DFT results

Q: What does r2SCAN give for triclinic Ca$_5$Ge$_3$O$_{11}$ [P$\bar{1}$]?
A: The mean Bader charge on calcium atoms is 1.62 e, the mean Bader charge on germanium atoms is 2.40 e and the mean Bader charge on oxygen atoms is -1.39 e.

Task: estimate the r2SCAN shifted to the HSE06 gap result for Li2SmSbS4 [P2/m] (remark: 4f levels left out).
Answer: computed absorption onset energy minus bandgap 0.58 eV, photon energy at which the direct absorption coefficient reaches 10 μm⁻¹ 3.14 eV, absorption coefficient at 589 nm from direct transitions 0.00 per μm and ideal solar conversion efficiency of a 0.5 micron thick PV cell without phonon-assisted absorption 9.1 %

Task: estimate the r2SCAN+rVV10 result for CsAcHgS3 [P21/m].
Answer: mean Bader charge on cesium atoms 0.82 e, mean Bader charge on mercury atoms 0.44 e, mean Bader charge on actinium atoms 2.07 e and mean Bader charge on sulfur atoms -1.11 e

Q: What does r2SCAN give for SnAs2O4 [P21/c]?
A: The tin electric field gradient (V$_{zz}$) is -22.9 ×10²¹ V/m² and the tin electric field gradient (EFG) asymmetry parameter is 0.29.

Q: What does HSE06 give for Tl2SrNb2O7 [C2/m]?
A: The computed band gap is 2.47 eV.

Q: What does r2SCAN give for triclinic K$_4$Eu$_2$UGe$_4$O$_{16}$ [P$\bar{1}$]?
A: The elastic constant C$_{11}$ is 124 GPa, the elastic constant C$_{12}$ is 50.5 GPa, the elastic constant C$_{13}$ is 36.2 GPa, the elastic constant C$_{22}$ is 123 GPa, the elastic constant C$_{23}$ is 39.5 GPa and the elastic constant C$_{33}$ is 108 GPa.

Q: What does r2SCAN+U+rVV10 give for trigonal HgVSbCl$_6$ [P312]?
A: The minimum vanadium–chlorine bond distance d$_{min}$ is 2.40 Å, the minimum antimony–chlorine bond distance d$_{min}$ is 2.65 Å and the minimum mercury–chlorine bond distance d$_{min}$ is 3.57 Å.

Task: estimate the r2SCAN result for Heusler Co2FeGe [Fm-3m].
Answer: L* value 84, a* value -13, b* value 15 and C* (CIELAB color) 20

Task: estimate the r2SCAN+rVV10 result for cubic Rb$_4$CePa$_3$S$_{12}$ [Im$\bar{3}$m].
Answer: computed band gap 0.00 eV

Task: estimate the r2SCAN+rVV10 result for monoclinic La$_4$SeBr$_5$ [C2/m].
Answer: V/N 32.4 Å³ per atom

Task: estimate the r2SCAN result for tetragonal MnNiIr$_2$ [I4/mmm].
Answer: ε$_2$^inter(3 eV) 20 and ε$_2$^inter(5 eV) 6.1

Q: What does r2SCAN give for orthorhombic Cu$_2$AuSi [Pmm2]?
A: The bandwidth of hyperbolic dispersion is 0.00 eV and the avg. Im ε$_{inter}$ for λ from 800 to 2500 nm is 30.

Task: estimate the r2SCAN+rVV10 result for Rb4HgAs2 [R-3m].
Answer: V/N 41.5 Å³ per atom

Q: What does r2SCAN+rVV10 give for orthorhombic HgSnSe [Cmcm]?
A: The reflectance at 450 nm is 54 %, the reflectance at 550 nm is 51 %, the reflectance at 633 nm is 50 % and the reflectance at 650 nm is 51 %.

Task: estimate the r2SCAN+rVV10 result for triclinic C$_6$H$_{12}$Cl$_4$N$_2$O$_2$Sn [P$\bar{1}$].
Answer: elastic constant C$_{45}$ -2.2 GPa, elastic constant C$_{46}$ 0.6 GPa and elastic constant C$_{56}$ 0.0 GPa

Q: What does r2SCAN give for La2Y2Rh3 [I213]?
A: The reflectance at 450 nm is 54 %, the reflectance at 550 nm is 54 %, the reflectance at 633 nm is 51 % and the reflectance at 650 nm is 50 %.